Calculated properties

ordered In0.4Ga0.6P [C2, #5], neutral point defect V_P (site 2 of 3), 30-atom host supercell, chemical potentials taken from the elemental phases by HSE06 (remark: doubtful: it includes the strain energy of another functional's geometry) → formation energy 3.65 eV